| Compound | Space group | Method | Ca 3d projected DOS at the Fermi level (states/eV per Ca atom) | Pt 5d projected DOS at the Fermi level (states/eV per Pt atom) | Cu 3d projected DOS at the Fermi level (states/eV per Cu atom) | In 5s projected DOS at the Fermi level (states/eV per In atom) | In 5p projected DOS at the Fermi level (states/eV per In atom) |
|---|---|---|---|---|---|---|---|
| tetragonal Ca2Pt5Cu2In | #127 | DFT-r2SCAN | 0.19 | 0.29 | 0.093 | 0.081 | 0.58 |